Calculations on a Nᵢ-v_Y pair in Al₃Y (P6₃/mmc) with r2SCAN (remark: only metastable, as the same atoms are lower as a pair) yield a relaxation volume in a 288-site supercell of -6.5 Å^3, a nearest defect atom–Al distance of 1.87 Å, a distance from the N defect atom to the center of the vacant site of 2.37 Å and a net atomic charge of the N defect atom from Bader analysis of -2.40 e.
With r2SCAN, we obtain for vacancy-assisted calcium migration in Ru (ruthenium metal) (P6₃/mmc) (Ru-site substitutional–vacancy pair, vacancy also on the Ru site) a QTAIM charge of Ca in the ground-state configuration of 1.17 e, a magnetic moment of the calcium atom in the minimum-energy configuration of 0 Bohr magnetons, a relaxation volume in the lowest-energy state of 3.7 Å^3 and a nearest calcium-ruthenium separation in the lowest-energy state of 2.61 Å.
With ωB97M-V//r²SCAN+rVV10, we obtain for the ligand transfer O* + PCl3 → O-PCl2* + Cl*, which hands Cl to a top Y atom (originally bonded to 5 O) on pristine bixbyite Y₂O₃(111) surface (1.94 nm² supercell) (remark: not checked against measurements; the ligand ends on another atom) a reaction energy with the separated reactants as the zero of energy of -3.78 eV and a ΔE (separated reactants → product, best site) of -4.26 eV.
With r²SCAN molecular dynamics, we obtain for a recoiling As atom in AlAs (F-43m) (bonded to 4 Al, 144-atom cell at 0 K, kicked about 3° off [-1-1-1], 3° from pointing at a bonded neighbour, on a line that passes 0.1 Å from the Al atom 2.5 Å ahead, one trajectory after a recoil of 11.9 eV) a PE at 61.25 fs, referenced to the perfect lattice of 7.46 eV, a PE at 92.46 fs, referenced to the perfect lattice of 8.75 eV, a PE at 136.29 fs, referenced to the perfect lattice of 8.72 eV, a PE at 204.46 fs, referenced to the perfect lattice of 8.01 eV, a PE at 301.86 fs, referenced to the perfect lattice of 8.85 eV and a PE at 452.82 fs, referenced to the perfect lattice of 7.37 eV.
Calculations on the etch step (*Si)3SiBr + HCl(g) → (*Si)2SiBrCl + *SiH (HCl breaking the Si-Si back bond) on Br-terminated Si(111) (one Br per surface Si atom) (cell area 1.15 nm²) with r²SCAN+rVV10 yield a Δμ_z per cell (TS − initial surface, z pointing out of the surface) of -0.04 e Å, a Hirshfeld charge on the reacting Cl atom at the transition state of -0.08 e, a Hirshfeld charge on the reacting H atom at the transition state of -0.03 e and a change in surface-normal dipole per cell with products adsorbed vs. the pre-reaction surface (outward positive) of 0.00 e Å.
Calculations on the transition state of the gas-phase reaction MoCp2 + Si(OOH)(OSiH3)3 → MoH(OOSi(OSiH3)3)Cp2 (triplet path; second reactant: a molecular model of a hydroperoxide; surface modeled: silica) with ωB97X-D3(BJ) yield a breaking H–O bond length of 1.66 Å, a Mayer bond order for the H-O bond being cleaved of 0.12, a length of the forming Mo–H bond of 1.70 Å, a BO_Mayer(Mo–H) of the forming bond of 0.67, a length of the forming Mo–O bond of 3.14 Å and a BO_Mayer(Mo–O) of the forming bond of 0.05.
Calculations on a Sc_Hf-Y_Hf pair in HfZrO₄ (hafnium zirconate) (Pc) (ordered phase of the alloy, minimum-energy defect configuration at each q) with HSE06 (remark: the pair may not be bound; not checked against measurements) yield a lowest eigenvalue of the elastic dipole tensor in charge state -2, with the Fermi level at the VBM (positive for lattice expansion) of 5.7 eV, an elastic dipole P_mid (intermediate eigenvalue, positive for outward expansion of the crystal), charge -2, E_F = VBM of 12.8 eV and an elastic dipole tensor, max. principal value (q = -2, E_F at VBM, > 0 for expansion) of 16.4 eV.
With r2SCAN, we obtain for cubic In₂O₃ (space group Ia-3) in which Ta replaces 1.56% of the In atoms (4.8×10²⁰ cm⁻³) (ordered array of neutral impurities, 6 nearest-neighbor O, pure host's r2SCAN lattice, local symmetry 2, spin-orbit coupling neglected) (remark: not checked against measurements; another form is close in energy, and other methods may prefer it) a n/N_D of 2.
Calculations on a (001) SrTiO₃/SrZrO₃ perovskite SL (2 and 2 cation planes in turn, stress-free, space group Pmc21) with r²SCAN+rVV10 (remark: not checked against measurements) yield an average Sr–ligand bond length of 2.702 Å, a shortest Sr–X bond (X = any bonded atom) of 2.511 Å, a Sr effective coordination number of 9.3, a maximum atomic displacement of Sr relative to its ideal position of 0.26 Å, an average Ti–ligand bond length of 1.933 Å and a shortest Ti–X bond (X = any bonded atom) of 1.858 Å.
Calculations on the aqueous conversion of [Hg(SO4)2(H2O)4]²⁻ (octahedral, singlet, ligand bound by 2 sulfuryl O) to [Hg(SO4)2(H2O)3]²⁻ (square pyramidal, singlet, ligand bound by 2 sulfuryl O) (balanced by liquid water; ligand, in any protonation state: sulfate) with LC-ωPBE-D3(BJ)/SMD//B3LYP-D4 with no outer waters (remark: not checked against measurements) yield a standard free energy change ΔG° at 25 °C of -14.2 kJ/mol.
Calculations on Ge on Al's site next to a vacancy of Al in wurtzite AlN (P63mc) (charge +1, spin 3/2, about Cs symmetry, nucleus: N with 1 Ge at 1.81 Å and 2 Al at 1.85 Å, 3.41 Å from the atom with the most spin) with PBEsol on HSE06 geometries yield an a_iso(¹⁴N) of 6.77 MHz, a nitrogen-14 anisotropic hyperfine parameter (A∥ − a)/2 of 4.29 MHz, a ¹⁴N quadrupole coupling constant e²qQ/h of 1.55 MHz and a local spin population from Voronoi analysis of 0.282 electrons.
Calculations on a Cl_O-Nb_Zr pair in m-zirconium oxide (charge +1, spin 1/2, on the O site with 3 Zr at a mean 2.09 Å, about C1 symmetry, nucleus: Zr with 7 O at 2.05 to 2.26 Å, 3.48 Å from the atom with the most spin) with DD-PBE0 on HSE06 geometries (remark: hardly checked against measurements for such a metal; the isotropic part lacks core polarization) yield a ⁹¹Zr dipolar hyperfine term T (A∥ = a_iso + 2T) of -0.59 MHz.
With r2SCAN, we obtain for an In atom (with a share of the trapped electrons; neighbours O at 2.14, 2.17, 2.21 and 2.37 Å; nearest metal Ga at 2.63 Å; 2.1 Å from the defect) at an O vacancy holding one H (charge -1; as H on metal; the missing O was bonded to 2 In, 1 Ga and 1 Zn; nearest metals Ga at 1.6 Å, In at 2.1 Å, In at 2.2 Å, Zn at 2.9 Å and Zn at 3.0 Å) in a-InGaZnO (In:Ga:Zn = 3:2:1) (remark: such values missed their lab check, which had only other elements; a learned potential made the glass; it may ionize in a larger cell; metals trap two of the electrons, and in HSE06 such forms are almost never as stable as charge +1) a ¹¹⁵In nuclear quadrupole coupling constant (C_Q) of -301 MHz and a quadrupole asymmetry parameter η of 0.43.
With PBEsol ΔSCF on r²SCAN+rVV10 geometries, we obtain for an N atom (in C12H30MoN4; bonded to 2 C and Mo, and to W of the surface) of reacted Mo(NtBu)2(NMe2)2 (split into C10H24MoN3 (on W) and C2H6N (on W)) on bare W(110) surface (adsorbate coverage of 0.67 per nm²) (remark: not checked against measurements; other products may be lower) a core-level N 1s binding-energy shift (relative to N bonded to 2 C and Mo in gaseous Mo(NtBu)2(NMe2)2, after adding the adsorbate-free surface's work function) of -0.05 eV.
Calculations on the gas-phase insertion MoHCp(CO)3 + SiCl2 → Mo(SiHCl2)Cp(CO)3 with transition-state theory with Eckart tunneling on PW6B95-D3(BJ)//ωB97X-D3(BJ) (remark: the same calculation in ωB97M-V missed its lab check on rates; may be far slower at low pressure) yield a log10 of the bimolecular rate constant in cm³/(molecule·s) at 100 °C (high-pressure limit) of -19.4, a log10 of the bimolecular rate constant in cm³/(molecule·s) at 200 °C (high-pressure limit) of -18.6, a log10 of the bimolecular rate constant in cm³/(molecule·s) at 300 °C (high-pressure limit) of -18.1 and a log10 of the bimolecular rate constant in cm³/(molecule·s) at 400 °C (high-pressure limit) of -17.7.
With PBEsol ΔSCF on r²SCAN geometries, we obtain for a Ga_As-N_As pair in zinc-blende gallium(III) arsenide (F-43m) (charge -2, atom: N with 4 Ga at 2.03 to 2.12 Å, part of the defect) (remark: such values missed their lab check; one k-point can split like atoms by about 0.3 eV; less sure, as charge may have moved towards the hole) a ΔE_B(N 1s) relative to N_As (q = 0) of -0.56 eV.
With rev-vdW-DF2, we obtain for the band of the antisymmetric C-H stretch of CH3 bonded to Si (6 modes per cell) at the reacting site before the step O-H* + HfCl4 → O-HfCl3* + HCl on α-cristobalite SiO₂(101) with a trimethylsiloxy grafting density of 2.4 nm⁻² and 2.4 OH groups per nm² (1.6 nm² surface cell) (remark: not checked against measurements; one of several forms of this termination) an integrated IR absorption intensity per cell, polarised along the surface normal of 8.3 km/mol.
Calculations on a Kᵢ center in MgSe₄Zn₃ (P-43m) (ordered alloy) with r²SCAN with HSE06 band edges (remark: a lower state may be missing; the carriers may be the host's own; a further charge may be stable) yield a single stable charge state of the dopant of 1 e.
Calculations on a Ga atom (bonded to 5 O at 1.84 to 2.10 Å) in amorphous gallium-zinc oxide (2:1 Ga:Zn) (defect-free quenched configuration #8) with HSE06 on r²SCAN geometries (remark: such values missed their lab check; a learned potential made the glass) yield a ⁷¹Ga QCC (C_Q) of -19.2 MHz.
Calculations on a Ga atom (neighbours O at 1.90, 1.93, 1.94 and 1.99 Å; H at 1.67 Å; nearest metal Ga at 2.94 Å; 1.67 Å from the defect) at an O vacancy holding two H (charge 0; as two H on metals; the missing O was bonded to 3 Ga; nearest metals Ga at 2.0 Å, Ga at 2.1 Å, Ga at 2.5 Å, Ga at 3.4 Å and In at 3.5 Å) in amorphous indium-gallium oxide (1:5 In:Ga) with LAK ΔSCF on r²SCAN geometries (remark: not checked against measurements; a learned potential made the glass) yield an E_B(Ga 2p) − ⟨E_B(Ga 2p, defect-free film)⟩ of 0.28 eV.
Calculations on an O atom (bonded to 1 In and 3 Zn; 3.07 Å from the defect) at an O vacancy (charge 0; the missing O was bonded to 1 In and 3 Zn; nearest metals Zn at 1.8 Å, Zn at 1.9 Å, In at 2.2 Å, Zn at 2.8 Å and Zn at 3.4 Å) in amorphous indium-zinc oxide (1:3 In:Zn) with LAK on r²SCAN geometries (remark: such values missed their lab check; a learned potential made the glass) yield a ¹⁷O quadrupolar coupling constant C_Q of 2.54 MHz.
With r2SCAN, we obtain for an interstitial H atom near the interface of a HfO₂ layer on Ge(001) (0.5 Å into the Ge from interface 2, the lower (001) face of Ge against HfO2, bonded to 1 O at charge +1, bonded to 1 O at charge -1, Fermi level at the VBM of Ge, against H2 molecules) (remark: one site in one model; its depth differs with its charge; not checked against measurements) a defect formation energy in charge state +1 of -1.16 eV.
Calculations on an N atom (in C2H6N; bonded to 2 C, and to Ti of the surface) of reacted ZrCp(NMe2)3 (split into C9H17N2Zr (on Si and Ti) and C2H6N (on Ti)) on bare C54-TiSi2(001) (coverage 0.64 per nm²) with RPBE ΔSCF on r²SCAN+rVV10 geometries (remark: not checked against measurements; the thin slab distorts; the surface is metastable, as it has a lower form; other products may be lower) yield a core-level N 1s binding-energy shift (relative to N bonded to 2 C and Zr in gaseous ZrCp(NMe2)3, a mean over 3 such atoms, after adding the adsorbate-free surface's work function) of -1.26 eV.
With r2SCAN, we obtain for an Al_Zn-Hᵢ pair in sphalerite zinc(II) selenide (charge 0, C3v symmetry, local vibrational mode: the 2nd highest of 3, a bend or wag of H across its bond to Al, 2-fold degenerate) a deuterium isotopic shift Δν in the harmonic approximation (D substituted for the defect H) of -235.2 1/cm and a harmonic frequency ratio r = ω(H)/ω(D) for deuterium substitution of the defect's hydrogen of 1.404.